Calculated properties

compound	system	functional	shortest Mo(adsorbate)–Mo(surface) bond length [Å]	maximum Mo-C bond length within the adsorbate [Å]	internal C-C bond length of the adsorbate [Å]
Mo(CH2CHCHCH2) on O/Mo(110) at an O precoverage of 8.0 atoms/nm²	surface cell area 1.12 nm²	rev-vdW-DF2	2.49	2.32	1.42